compound, space group, theory, mean Bader charge (Na) [e], mean Bader charge (Cd) [e], mean Bader charge (O) [e]
Na2Cd3O4, C2/m, r2SCAN, 0.85, 1.17, -1.30